Calculated properties

r2SCAN+rVV10 gives a 3-atom Nb cluster on α-cristobalite SiO2(101) with 4.9 single silanols per nm² (unreacted with the surface) (remark: this method missed its lab check; may include a change of the surface itself; rests on an intact structure that is metastable against reacting with the surface) a relative energy of the upright or heaped isomer with respect to the flat-lying isomer of 0.72 eV.

PBEsol ΔSCF on r2SCAN+rVV10 geometries gives a Cl atom (in Cl2Hf; bonded to Hf; accepting an H bond from O) of the adsorbed product of the step O-H* + O-HfCl3* → (O)2HfCl2* + HCl (earlier: HfCl4 binds at O-H and loses Cl as HCl) on amorphous HfO2 with 6.7 OH groups/nm² (coverage = 0.84/nm2) (remark: not checked against measurements; one small patch, and a learned potential made the glass; the product may have lower forms) a Cl 2p3/2 binding energy shift relative to Cl bonded to Hf in gas-phase HfCl4 of -3.10 eV.